Simulation summary

Compound & Symmetry & Case & Theory & Remark & Result \\
\hline
intermediate in the gas-phase formation of CoH(SiHCl2)(CO)3 from Co(CO)3 and SiH2Cl2 via oxidative addition & - & doublet, with both the old and the new bonds, off the path & r2SCAN-D4//ωB97X-D3(BJ) & not checked against measurements & enthalpy relative to the separated reactants at 298 K -60.9 kJ mol⁻¹ \\
copper & - & Co–vacancy pair (VCu–CoCu), lowest-energy state along the hop path & DFT (r2SCAN) & - & on-site magnetic moment of the solute 1.8 μ_B; difference in total spin moment between the defective and perfect supercells, M(defect) − M(perfect) 1.9 μ_B \\
decomposition of adsorbed SiI3OC(CH3)(CHC(CH3)(O)) to adsorbed acetylacetonate and adsorbed SiI3 on the ruthenium/silicon-terminated (110) face of RuSi in the CsCl structure & - & acac: acetylacetonate & r2SCAN+rVV10//rev-vdW-DF2 & the same calculation in rev-vdW-DF2 missed its lab check; it probably has a faster way to split; only an estimate, as no saddle converged & apparent activation energy relative to the gas-phase reactant -1.12 eV \\
elemental silicon & - & substitutional Hf dopant (HfSi), 1×10²⁰ cm⁻³ neutral defects, Hf displaced from the lattice site after relaxation & HSE06 (partly with r2SCAN force constants) + T-matrix and Boltzmann transport & the same calculation in r2SCAN missed its lab check; from a small supercell, whose images affect the defect strongly & average phonon-defect relaxation rate 1/τ at 1 THz, force-constant change only 0.32 ns⁻¹; average phonon-defect relaxation rate 1/τ at 1.5 THz, force-constant change only 1.9 ns⁻¹; average phonon-defect relaxation rate 1/τ at 2 THz, force-constant change only 8.7 ns⁻¹; average phonon-defect relaxation rate 1/τ at 3 THz, force-constant change only 140 ns⁻¹; average phonon-defect relaxation rate 1/τ at 4 THz, force-constant change only 180 ns⁻¹; average phonon-defect relaxation rate 1/τ at 6 THz, force-constant change only 120 ns⁻¹ \\
an O vacancy with added NH near the interface of amorphous HfO2 on amorphous In2O3 & - & 1.3 Å into the amorphous In2O3 from interface 1 & DFT (r2SCAN) & one site in one model; a nearby site is lower; a lower state of another sort isn't counted; a lower structure may be missing; the passivant doesn't stay bonded at the defect; includes a wider rearrangement of the stack; not checked against measurements & energy cost of removing the bound NH as a free radical when εF lies at the valence band maximum (VBM) of amorphous In2O3 3.59 eV; binding energy of NH relative to the free radical (Fermi energy at the centre of the band gap of amorphous In2O3, positive if favourable) 2.47 eV \\
the gas-phase ligand exchange MoH2Cp2 + AlH3 → MoH3Cp + AlH2Cp & - & - & ωB97X-D3(BJ) & - & r_Mo–H (new bond in product 1) 1.71 Å; Mayer bond order of the new Mo-H bond in the first product 0.91; Hirshfeld charge q(Mo) in the first product 0.40 e; d(Al–C) of the new bond in the second product 2.23 Å; MBO of the newly formed Al–C bond in product 2 1.88; Hirshfeld charge on Al in the second product 0.40 e \\
gaseous SeCl(NEtMe) & - & name: chloro(ethylmethylamido)selenium & PBE0-D3(BJ)//ωB97X-D3(BJ) & not checked against measurements & vertical ionization energy 8.51 eV; adiabatic EA with the anion optimized to a complex of weakly interacting fragments 1.64 eV; VDE of the anionic complex of weakly interacting fragments 3.78 eV \\
Nb & Im-3m & S on Nb's site & PBEsol + defect scattering theory & - & dilute-limit defect resistivity per at.% 6.60 μΩ cm per at.% \\
(102) twin boundary of NiSi in its MnP-type structure & - & - & DFT (PBEsol) & not checked against measurements & grain boundary energy 0.639 J/m2 \\
t-phase (P42/nmc) Hf0.5Zr0.5O2 with Al and Ti dopants on 12.5% and 6.25% of the cation sites and compensating vacancies on 3.12% of the O sublattice & - & unstressed, disorder represented by a single Hf13Zr13Al4Ti2O62 quasirandom cell & r2SCAN+rVV10 & the tetragonal cell is distorted, and is tetragonal only on average & crystal density 7.432 g/cm^3; effective polar optical phonon frequency 245 1/cm \\
polar orthorhombic (Pca21) HfO2 & - & clamped to the polar phase's (101) plane at +1% biaxial strain, in its own lowest orientation & r2SCAN+rVV10 & not checked against measurements & total energy difference with respect to the Pca2_1 ferroelectric film -0.4 meV per formula unit \\
zinc monoxide & - & H–Cu defect pair (H_i–Cu_Zn), charge +1, spin 1/2, about Cs symmetry, nucleus: O with 1 Cu at 1.84 Å and 3 Zn at 1.98 to 2.02 Å, 1.84 Å from the atom with the most spin, mean of 2 alike & DD-PBE0 on HSE06 geometries & - & ¹⁷O Fermi contact term -14.4 MHz; anisotropic ¹⁷O hyperfine coupling constant b (A∥ = a + 2b) -14.2 MHz; ¹⁷O NQCC -1.52 MHz; Voronoi spin population of the atom 0.079 electrons \\